Computed values

rev-vdW-DF2 gives the elementary step AlHI* + * → AlH* + I* on Ni2Al3(10-11) with Al termination (remark: the saddle has no imaginary mode on a rigid slab) an aluminum-iodine distance in the activated complex (bond being broken) of 2.98 Å, a total net Bader charge of the adsorbed species in the TS geometry of -0.89 e and a ΔZPE‡ (forward) of -0.01 eV.